bare Si(100), with buckled dimers (p(2×2)), band of the antisymmetric C-H stretch of CH3 bonded to N (the higher in wavenumber of 2 such; 9 modes per cell) at the reacting site after the step HfCp(NMe2)3 → Hf(C5H5)(NMe2)2* + NMe2*, 1.2 nm² cell
functional: PBEsol
remark: not checked against measurements; the product may have lower forms
infrared intensity per cell for polarization perpendicular to the surface: 27 km/mol

(101) surface of α-cristobalite SiO2 with 4.9 Q³ silanols/nm², band of the Si-O stretch of OH bonded to Hf and Si (one mode per cell) at the reacting site after the step Hf-O-H* + InMe3 → Hf-O-InMe2* + CH4 (earlier: HfCl4 binds at O-H and loses Cl as HCl, then H2O replaces the grafted group's Cl with OH, releasing HCl (three times)), cell covering 1.6 square nanometres
functional: PBEsol
remark: not checked against measurements; noisy force constants; the product may have lower forms; rough, from few k-points
per-cell infrared absorption intensity summed over x and y in the surface plane: 190 km/mol